transition-state theory on r²SCAN+rVV10 predicts that Hf(NO3)4 adsorbed on a full inhibitor layer of butanethiol (bound by BuSH → C4H9S* + ½ H2; 6.1 per nm²) on clean (111) surface of copper (1.48 nm² cell) (remark: not checked against measurements; with estimated vibrations) has an Arrhenius activation energy of molecular desorption at 250 °C of 0.55 eV, a log10 of the desorption prefactor of the molecularly adsorbed species in s⁻¹ at 250 °C of 17.7, a log10 k_des (k_des in s⁻¹) for desorption of the intact molecule at 150 °C of 11.1 and a log10 k_des (k_des in s⁻¹) for desorption of the intact molecule at 250 °C of 12.4.

ωB97M-V//r²SCAN+rVV10 predicts that the reaction N-SiH3* + NH3 + NH3 → N-SiH2(NH2)* + H2 + NH3 (co-reactant's ligand exchange; following N-H* + SiH3(NiPr2) → N-SiH3* + HNiPr2; the grafted Si is bonded to one NH of the surface) on β-Si3N4(0001) with mixed NH2 (6.0 per nm²) and NH (6.0 per nm²) termination (1.50 nm² cell) (remark: not checked against measurements) has a coadsorption energy Eco-ads of both molecules before they react, negative if bound of -0.67 eV, a reaction energy from separated reactants to separated products of -0.48 eV, a reaction energy from separated reactants to adsorbed products, before desorption of -0.88 eV and a desorption energy E_des of both volatile products of 0.40 eV.

LC-ωPBE-D3(BJ)/SMD//B3LYP-D4 predicts that the aqueous cleavage of the Si-F bond of Si(OSiH3)(OH)2-F (a cluster model of fluorinated SiO2) by water (3 further explicit waters, in pure water, associative path) (remark: this method missed its lab check) has a free energy of activation ΔG_act (25 °C, max. rise from reactants or any prior minimum) of 73.6 kJ mol⁻¹ and a log10(k_Eyring/s⁻¹) per bond at 25 °C in pure water of -0.1.

PBE0-D3(BJ) gives the gas-phase reaction BCl2I → BCl2 + I (remark: not checked against measurements) an enthalpy of bond dissociation at 298 K of 326.4 kJ mol⁻¹ and a reaction entropy ΔSr (298 K, 1 bar) of 132 J/(mol K).